Computed values

| Compound | Space group | Case | Theory | Surface energy [J/m2] |
|---|---|---|---|---|
| rhombohedral Hf2Nb2C3 (hafnium niobium carbide) | R-3m | (0001) face | r2SCAN meta-GGA | 2.59 |